a short-circuited metal-ferroelectric-metal capacitor of P4mm BaTiO₃(001) with SrO-terminated SrVO₃(001) as the metal (single-domain TiO₂-terminated slab, 17 cation layers thick, cubic perovskite SrVO₃ constrained to the slab's in-plane lattice, abrupt contacts) was studied in RPBE on r2SCAN+rVV10 geometries (remark: the same calculation in HSE06 missed its lab check; sensitive to spin; carriers spilled into the film in r2SCAN+rVV10, so barriers and fields reflect a pinned band edge, not the interface), where its φ_Bn at the interface where P points from the electrode into the film equals 0.31 eV, its n-type SBH (polarization into the interface) equals -0.25 eV, its hole Schottky barrier height with polarization pointing away from the interface equals 1.59 eV and its hole Schottky barrier height with polarization pointing toward the interface equals 2.15 eV.
Hf adatom on free-standing graphene with a divacancy having 4 edge C atoms substituted by O (at the saddle point for penetration through the sheet) was studied in r2SCAN+rVV10, where its magnitude of z relative to the sheet midplane equals 1.21 Å, its Q_B(Hf) equals 2.24 e, its Hirshfeld spin population of Hf, N↑ − N↓ equals 0.00 μ_B, its total magnetisation equals 0 μ_B, its d_min(Hf–O) equals 1.89 Å and its d_min(Hf–C) equals 2.12 Å.
wurtzite GaN co-doped with Mg (8.33% of cation sites) and Ti (8.33% of cation sites) ((0001)-oriented film at +2% biaxial strain, single Ga₄₀Mg₄Ti₄N₄₈ special quasirandom structure) was studied in DFT-PBEsol (remark: not checked against measurements), where its static dielectric constant in the c-plane, strain-clamped equals 11.54 and its low-frequency dielectric constant for E ∥ c, clamped cell equals 13.29.
Within r2SCAN-D4//rev-vdW-DF2, solid Al2(C4H10NO)2(Me)4 (C4H10NO has SMILES CNCCC[O-]) (molecular crystal, space group P21/c, 2 formula units per primitive cell) (remark: the same calculation in rev-vdW-DF2 missed its lab check on differences between like compounds; melting and decomposition are ignored; this method overstates metal-organics' vapor pressures, on average over tenfold) is found to have a log10 VP (Pa, 25 °C) of -3.7, a log10 VP (Pa, 100 °C) of 0.4, a log10 VP (Pa, 150 °C) of 2.4, a log10 VP (Pa, 200 °C) of 3.9 and a temperature at which the vapour pressure of the solid reaches 1 Torr of 416 K.
initially bare wurtzite ZnO(101̄0) after substitution of 3.0 O/nm² by S (1.34 nm² surface cell) was studied in r2SCAN+rVV10 (remark: from a provisional projection), where its mean ICOHP for S-Zn pairs where the added S binds to 3 Zn equals -2.52 eV and its mean sulfur–zinc bond order (ICOBI) for added sulfur bound to 3 Zn equals 0.43.
Within DFT-PBEsol, wurtzite AlN co-doped with Li (12.5% of cation sites) and Si (25% of cation sites) (cell and ions relaxed to zero stress, single Al₃₀Si₁₂Li₆N₄₈ SQS cell) (remark: not checked against measurements) is found to have an a-axis lattice constant of 3.081 Å and a c-axis lattice parameter of 4.932 Å.
gaseous Ta(NtBu)(OtBu)3 was studied in PBE0-D3(BJ), where its permanent dipole moment equals 0.81 D, its HOMO eigenvalue equals -6.70 eV, its calculated E_gap (HOMO-LUMO) equals 6.42 eV, its zero-point energy (ZPE) equals 1322.9 kJ mol⁻¹, its S°_298 equals 759 J/(mol K) and its harmonic frequency of the strongest IR band equals 1029 cm^-1.
Within rev-vdW-DF2//r2SCAN+rVV10, the reaction Si-H* + HfCl4 → Si-Cl* + HfHCl3 on α-cristobalite SiO₂(101) (Si-H coverage 4.9 nm⁻²) (1.63 nm² supercell) (remark: r2SCAN+rVV10 missed its lab check on barriers) is found to have an activation barrier from the adsorbed state of 1.14 eV and a saddle-point energy relative to the isolated reactants of 0.81 eV.
The reaction [C4H9S]* + HfCp(NMe2)3 → NMe2* + [C4H9S]Hf(C5H5)(NMe2)2* (HfCp(NMe2)3 = (cyclopentadienyl)tris(dimethylamido)hafnium) at a full inhibitor layer of diethyl sulfide (bound by Et2S → C4H9S* + ½ H2; 2.7 per nm²), less one molecule per cell, on bare Cu(111) (1.48 nm² cell) was studied in optB88-vdW//r2SCAN+rVV10 (remark: not checked against measurements; an unconfirmed saddle), where its saddle-point energy relative to the isolated reactants equals 1.01 eV and its activation barrier from the adsorbed state equals 2.19 eV.
A vacancy on the silicon sublattice in zincblende silicon carbide (M_tot = 2 μ_B at q = 0, M_tot = 3 μ_B at q = -1, metastable state at q = 0) was studied in DFT-HSE06 (remark: may be a broken-symmetry spin state; such values missed their lab check), where its E(q = 0, R_eq of q = -1) − E(q = 0, R_eq of q = 0) equals 0.23 eV, its electron–phonon coupling strength (Huang–Rhys factor) in charge state 0, from the geometry of charge state -1 equals 3.5, its accepting-mode phonon energy ħΩ for charge state 0, along the 0/-1 configuration coordinate equals 53 meV, its E(q = -1, R_eq of q = 0) − E(q = -1, R_eq of q = -1) equals 0.23 eV, its electron–phonon coupling strength (Huang–Rhys factor) in charge state -1, from the geometry of charge state 0 equals 3.5 and its accepting-mode phonon energy ħΩ for charge state -1, along the 0/-1 configuration coordinate equals 53 meV.
Within rev-vdW-DF2//r2SCAN+rVV10, the removal of one surface atom as CoH(g) on initially bare CoSi2(111), ending in a Si-Co-Si trilayer, after adsorbing 16.4 H per nm² (1.10 nm² surface cell) (remark: not checked against measurements; an upper bound) is found to have a minimum removal energy over the sites sampled, any ligands coming from the surface of 5.69 eV.
Within ωB97M-V//ωB97X-D3(BJ), gaseous IrHCl2 (name: dichlorohydridoiridium) is found to have a spin multiplicity of the ground state of 3.